DFT results

With LDA, we obtain for Ca$_{3}$OZn in Pm-3m, cubic ((110) in-plane biaxial strain of -2%) a density of states within about 0.2 eV of the Fermi level of 0.778 states/eV per atom, an energy relative to the unstrained cell of 6.169 meV/atom and a mean in-plane stress, positive in tension of -2.402 GPa.
Calculations on CeHgNi in P-62m, hexagonal with r²SCAN+rVV10 yield a density of states within about 0.2 eV of the Fermi level of 1.322 states/eV per atom.
Calculations on In$_{2}$PSb in P-4m2, tetragonal with optB88-vdW yield a density of states within about 0.2 eV of the Fermi level of 0.401 states/eV per atom and a mean Fermi velocity of 9.436 10⁵ m/s.
Calculations on AgAl$_{5}$In in P4/mmm, tetragonal (fixed AgInGa$_{5}$ cell) with GGA-PBEsol yield a density of states within about 0.2 eV of the Fermi level of 0.373 states/eV per atom.
With GGA-PBEsol, we obtain for AgTi$_{2}$ in I4/mmm, tetragonal (uniaxial strain ∥ [001]: -1.5%) a density of states within about 0.2 eV of the Fermi level of 0.646 states/eV per atom and a mean Fermi velocity of 3.424 10⁵ m/s.
With MS-B86bl, we obtain for AsBa$_{2}$GePd$_{6}$ in R-3m, rhombohedral a density of states within about 0.2 eV of the Fermi level of 0.420 states/eV per atom.
Calculations on AgS$_{2}$V in R3m, rhombohedral with GGA-PBEsol yield a density of states within about 0.2 eV of the Fermi level of 0.489 states/eV per atom and a mean Fermi velocity of 3.521 10⁵ m/s.
With GGA-PBEsol, we obtain for LuHfIn in P4/nmm a density of states within about 0.2 eV of the Fermi level of 0.836 states/eV per atom.
With r²SCAN, we obtain for C$_{2}$Hf$_{3}$Mo$_{2}$N$_{3}$ in R3m, rhombohedral a density of states within about 0.2 eV of the Fermi level of 0.344 states/eV per atom.
Calculations on Fe$_{2}$MnPd$_{5}$Pt$_{2}$ in P4/mmm, tetragonal with r²SCAN yield a density of states within about 0.2 eV of the Fermi level of 0.703 states/eV per atom, a spin polarisation near the Fermi level of -40.11 % and a largest spin moment on one atom of 4.080 μB.
Calculations on Ir$_{7}$Sn in Fm-3m, cubic with SG4 (remark: doubtful) yield a density of states within about 0.2 eV of the Fermi level of 0.722 states/eV per atom.
With r²SCAN, we obtain for VPdAu in Pmmm (+1% uniaxial strain along [001]) a density of states within about 0.2 eV of the Fermi level of 0.706 states/eV per atom, an energy relative to the unstrained cell of 0.882 meV/atom and a uniaxial stress, positive in tension of 1.882 GPa.
Calculations on NpSe$_{2}$ in P4/nmm, tetragonal with r²SCAN+SOC yield a density of states within about 0.2 eV of the Fermi level of 0.545 states/eV per atom, a largest spin moment on one atom of 3.692 μB and a largest orbital moment on one atom, in size of 1.432 μB.
Calculations on Hf5Zn4Al in P4/mmm with HSE12s yield a density of states within about 0.2 eV of the Fermi level of 0.341 states/eV per atom.
Calculations on Ag$_{5}$Pd$_{4}$ in C2/m, monoclinic (+1.5% biaxial strain in (001), no Poisson relaxation) with LDA yield a density of states within about 0.2 eV of the Fermi level of 0.366 states/eV per atom.
With LDA (VWN), we obtain for Rb in Im-3m, cubic a density of states within about 0.2 eV of the Fermi level of 0.905 states/eV per atom and a mean Fermi velocity of 7.213 10⁵ m/s.